Within r2SCAN+rVV10, Cr adatom on free-standing monolayer 2H-MoS2 (remark: not checked against measurements) is found to have a binding energy of the free neutral atom to the sheet (positive if bound) of 1.38 eV.
an extra S atom at an in-layer interstitial site of free-standing ML 2H-WS2 at 2% compressive biaxial strain was studied in rev-vdW-DF2 (remark: the same atoms are lower as another defect; not checked against measurements), where its binding energy of the free neutral atom to the sheet (positive if bound) equals -4.46 eV.
Within r2SCAN+rVV10, an adatom of Cl on free-standing monolayer InSe (remark: not checked against measurements) is found to have a binding energy of the free neutral atom to the sheet (positive if bound) of 1.41 eV.
Within HSE06, interstitial Cr inside the layer in free-standing monolayer 2H-MoTe2 (remark: not checked against measurements) is found to have a binding energy of the free neutral atom to the sheet (positive if bound) of 1.06 eV.
Within r2SCAN+rVV10, an adatom of Ni on free-standing monolayer 2H-MoSe2 (remark: not checked against measurements) is found to have a binding energy of the free neutral atom to the sheet (positive if bound) of 2.85 eV.
Within r2SCAN+rVV10, Ag adatom on free-standing monolayer h-BN (remark: not checked against measurements) is found to have a binding energy of the free neutral atom to the sheet (positive if bound) of 0.30 eV.
Fe adatom on free-standing monolayer 2H-WSe2 was studied in HSE06 (remark: not checked against measurements), where its binding energy of the free neutral atom to the sheet (positive if bound) equals 0.34 eV.
interstitial S inside the layer in free-standing monolayer MoSSe (Janus 2H) was studied in r2SCAN+rVV10 (remark: the same atoms are lower as another defect; not checked against measurements), where its binding energy of the free neutral atom to the sheet (positive if bound) equals -1.90 eV.
Within r2SCAN+rVV10, an adatom of Ag on free-standing monolayer 1T-SnS2 (remark: depends on the cell's size; a carrier spreads over the cell; not checked against measurements) is found to have a binding energy of the free neutral atom to the sheet (positive if bound) of 1.79 eV.
Within r2SCAN+rVV10, 1T-ZrS2 (monolayer, free-standing), defect: Zr adatom (remark: not checked against measurements) is found to have a binding energy of the free neutral atom to the sheet (positive if bound) of 5.57 eV.